Simulation summary

crystal	space group	system	functional	remark	surface energy [J/m²]
Ni2SeTe2	P-1	(001) surface, 9.9 Å film	r2SCAN	-	0.0
Na2CN2	C2/m	(010) surface, 19.8 Å film	N12	doubtful: it includes the strain energy of another functional's geometry	0.3
Al₄PdY₅(110) slab	P4/mmm	7.5-Å-thick slab	PBEsol	-	1.3
Cu₄S₄Zr(001) slab	I4̄2m	10.7-Å-thick slab	MS0	doubtful: it includes the strain energy of another functional's geometry	0.2
Ag₃Au(010) slab	Cmcm	9.9-Å-thick slab	SevenNet-l3i5 (machine-learned potential)	-	0.7
CuLaS₂(100) slab	Pnma	21.5-Å-thick slab	SevenNet-l3i5 (machine-learned potential)	-	0.5
AuPd₂Zn(110) slab	Fm3̄m	8.8-Å-thick slab	PET-OMat-S (machine-learned potential)	-	1.0
AgAs₂AuCa₂(112̄0) slab	P6̄m2	6.6-Å-thick slab	LDA	doubtful: it includes the strain energy of another functional's geometry	1.1
Al₄CuMo(101) slab	P4/mmm	13.5-Å-thick slab	HISS	doubtful: it includes the strain energy of another functional's geometry	0.7
AgAl₆(112̄0) slab	R3̄m	4.3-Å-thick slab	HSE06	doubtful: it includes the strain energy of another functional's geometry	1.0
CuOPU(100) slab	P4/nmm	7.4-Å-thick slab	r2SCAN	doubtful: it includes the strain energy of another functional's geometry	1.2
BaIO₆Rh(112̄0) slab	P312	10.5-Å-thick slab	LDA	doubtful: it includes the strain energy of another functional's geometry	0.8
Al₂AuZr₂(100) slab	P4/mbm	19.7-Å-thick slab	HSE06	doubtful: it includes the strain energy of another functional's geometry	2.0
Co₈Ti(110) slab	I4/mmm	10.5-Å-thick slab	r2SCAN	doubtful	2.5
Ag₂CuSe₄Sn(100) slab	I4̄2m	11.4-Å-thick slab	SevenNet-l3i5 (machine-learned potential)	-	0.4
Sb₃Sc₂Y(100) slab	I4/mmm	8.4-Å-thick slab	SevenNet-0 (machine-learned potential)	-	0.9
Bi₂CsF₇(100) slab	Cmmm	14.5-Å-thick slab	OFR2	doubtful: it includes the strain energy of another functional's geometry	0.3
Sb₅ScY₄(100) slab	I4/m	14.4-Å-thick slab	HSE06	doubtful: it includes the strain energy of another functional's geometry	0.8
Cu4Al	P-3m1	(0001) surface, 20.3 Å film	PBEsol	-	1.7
CMgTi₂(112̄0) slab	R3m	7.7-Å-thick slab	HSE06	doubtful: it includes the strain energy of another functional's geometry	2.2
MgHg4STe4	I-4m2	(100) surface, 9.1 Å film	r2SCAN	-	0.2
GeN₂Sr₆(010) slab	C2/m	7.9-Å-thick slab	r2SCAN+D3(BJ)	-	0.6
Cu₂InLaO₄(112̄0) slab	P3̄m1	7.2-Å-thick slab	r2SCAN	-	0.6
Co₅Mn₃Ni₂(110) slab	P4/mmm	5.2-Å-thick slab	r2SCAN	not the ground state; doubtful: it includes the strain energy of another functional's geometry	1.5
CoPdZr₄(101) slab	P4/mcc	8.3-Å-thick slab	r2SCAN+rVV10	-	2.1
AgAsBaTe₃(110) slab	P2₁/m	11.6-Å-thick slab	r2SCAN	-	0.3
CaCu₂S₂(112̄0) slab	P3̄m1	15.4-Å-thick slab	LDA	doubtful: it includes the strain energy of another functional's geometry	0.8
CdZnO2	Pna21	(010) surface, 10.3 Å film	PBEsol	-	0.9
F₆TaTl(112̄0) slab	R3̄m	3.9-Å-thick slab	MS1	doubtful: it includes the strain energy of another functional's geometry	0.1
CuRhScSi₂(100) slab	I4̄m2	3.8-Å-thick slab	r2SCAN	-	1.7
HfSiTa(100) slab	P4/nmm	9.5-Å-thick slab	r2SCAN+SOC	-	2.6
Ba₂Rh₂Zn(112̄0) slab	R3̄m	6.7-Å-thick slab	GAM	doubtful: it includes the strain energy of another functional's geometry	0.5